* isolated Cr⁰–Sr⁰ atom pair, lowest electronic state found, relative to the separate atoms: scalar-relativistic PBE0 (remark: not checked against measurements) interatomic potential at 2 Å 2.908 eV, interatomic potential at 2.2 Å 1.776 eV, interatomic potential at 2.4 Å 0.810 eV, interatomic potential at 2.6 Å 0.197 eV, interatomic potential at 2.8 Å -0.167 eV
* TaI4 (P-1): optB88-vdW//rev-vdW-DF2 (remark: not checked against measurements) heat of formation at 298 K from solid tantalum and I2 gas at 1 bar, with harmonic phonons -0.810 eV per atom
* aqueous Si-Si cleavage reaction between H3PO4 and the Si(OH)3-SiH3 cluster model of silicon, 3 further explicit waters, etchant at 1 mol/L, associative path: ωB97M-V/C-PCM//B3LYP-D4 (remark: this method missed its lab check; the change with temperature is unreliable) log10(k_Eyring/s⁻¹) per bond at 80 °C with 1 mol/L etchant -3.9, log10(k_Eyring/s⁻¹) per bond at 160 °C with 1 mol/L etchant -2.8
* α-cristobalite SiO2(101) with 4.9 single silanols per nm², O atom (in ClH2HfO2; bonded to H and Hf; one of 2 alike) of the adsorbed product of the step O-HfCl2(OH)* + H2O → O-HfCl(OH)2* + HCl (earlier: HfCl4 binds at O-H and loses Cl as HCl, then H2O replaces the grafted group's Cl with OH, releasing HCl), coverage 0.61 per nm²: r2SCAN+rVV10 (remark: the product may have lower forms) bond length d(O-H) 0.95 angstrom, bond length d(O-Hf) 1.89 angstrom, Δz above the uppermost heavy atom of the adsorbate-free surface 2.6 angstrom
* 3C polytype of SiC (F-43m) with gallium substituting for 3.7% of the silicon at a dopant density of 1.8×10²¹ cm⁻³, periodic array of neutral dopants, at the undoped r2SCAN lattice, no spin-orbit coupling: LAK on r2SCAN geometries (remark: the same calculation in HSE06 missed its lab check) calculated Δ(EC − EV) of the pristine host with the same density p of jellium-compensated holes 0.049 eV, optical effective mass for the same hole doping modelled by a uniform neutralising background instead of dopants 0.718 m_e, unscreened ħω_p (undoped host, same hole concentration in jellium) 1.85 eV
* tetragonal Cu4Si6Zr3 (I4/mmm, no. 139), r2SCAN structure: LAK + Boltzmann transport with a constant mean free path (remark: the same calculation in r2SCAN missed its lab check; so anisotropic that a polycrystal's value can lie far from the mean) apparent carrier concentration from the magnitude of the mean Hall coefficient at 295 K 1.34 ×10²² cm⁻³, Hall-effect mobility at 295 K per nm of carrier mean free path 1.92 cm² V⁻¹ s⁻¹
* bond scission in adsorbed HCHO yielding CH2* + O* on the Ni/Si termination of NiSi(010) (Miller indices for b < a < c): r2SCAN+rVV10//rev-vdW-DF2 (remark: the same calculation in rev-vdW-DF2 missed its lab check) activation energy (Ea) relative to the adsorbed reactant state 1.46 eV, TS energy vs. gas-phase reactant -1.31 eV
* clean W(110), I atom (bonded to 3 W of the surface; one of 2 alike) of reacted SiH2I2 (split into SiH2 (on W) and 2 × I (on W)), coverage 0.88 per nm²: r2SCAN ΔSCF on r2SCAN+rVV10 geometries (remark: its lab check passed, but had no case like this; other products may be lower) I 3d5/2 BE (vs. EF, one-point calibration to experiment) 620.34 eV
* am-In2O3, O atom (bonded to 3 In; 3.97 Å from the defect) at interstitial H (charge -1; as a hydroxyl; nearest metals In at 2.3 Å, In at 2.6 Å, In at 2.7 Å, In at 2.8 Å and In at 3.0 Å): LAK on r2SCAN geometries (remark: such values missed their lab check; a learned potential made the glass; it may ionize in a larger cell; metals trap two of the electrons, and in HSE06 such forms are almost never as stable as charge +1; includes a lasting rearrangement of the glass) C_Q(¹⁷O) 4.04 MHz
* ferroelectric orthorhombic hafnium(IV) oxide, hydrogen interstitial, with the pure elements as reservoirs: HSE06 (remark: a lower state may be missing; not checked against measurements) formation energy (EF = Eg/2) 0.41 eV, favored charge state for the Fermi level at the gap center 1 e, formation energy E_f of the defect with charge +1 for a Fermi level at the top of the valence band -2.63 eV, formation energy E_f of the defect with charge -1 for a Fermi level at the top of the valence band 5.46 eV
* polar Pca2₁ HfO2 containing Dy on 6.25% of cation sites together with compensating O-site vacancies on 1.56% of O sites, stress-free, one quasi-random Hf30Dy2O63 cell, single domain, axis 1 the long one and 3 along the polarization as counted from fluorite: LDA (remark: not checked against measurements) 33 component of the piezoelectric strain tensor d -2.7 pm/V, 31 component of the piezoelectric strain tensor d -0.8 pm/V, 32 component of the piezoelectric strain tensor d -2.1 pm/V, 15 component of the piezoelectric strain tensor d -1.3 pm/V, 24 component of the piezoelectric strain tensor d 7.6 pm/V, d33,f (clamped film, along c) -3.68 pm/V
* AlCl2/Mo(110): r2SCAN+rVV10//rev-vdW-DF2 (remark: the same calculation in rev-vdW-DF2 missed its lab check; some starts fell apart, so it may be short-lived) ΔEf (vs. Al(s), HCl(g), H2(g)) -3.98 eV
* V_O with added F near the a-Al2O3/a-InGaZnO4 interface, 2.0 Å into the amorphous Al2O3 from interface 2: r²SCAN (remark: one site in one model; not checked against measurements) binding energy of F relative to a free F atom (positive if bound), charge state +1 before and after binding 7.67 eV
* Co(0001), with a full layer of H in fcc hollows, reaction aniline → C6H6N* + H* (by C-H scission), 0.84 nm² cell, gas at 10 Pa: transition-state theory on rev-vdW-DF2//r2SCAN+rVV10 (remark: this method missed its lab check on sticking probabilities; with estimated vibrations) lg(k/s⁻¹) for the reaction starting from the adsorbed state, 250 °C -9.5
* aluminum interstitial in amorphous Y2Si2O7, charge +3, Fermi level at mid-gap, mean over cells' lowest sites: r²SCAN (remark: not checked against measurements; a learned potential made the glass) dissolution energy relative to bulk Al -3.32 eV, solution energy relative to a free Al atom -6.91 eV
* F-terminated α-Al2O3(0001) (15.3 F/nm²), ligand transfer F* + Zn(CH3)2 → CH3* + ZnF(CH3), which hands CH3 to a top Al atom (originally bonded to 3 O and 3 F), 1.37 nm² cell: r2SCAN+rVV10 (remark: not checked against measurements; a surface atom is also pulled from its site) energy change from the separated reactants to the products as adsorbed, desorption not included 1.15 eV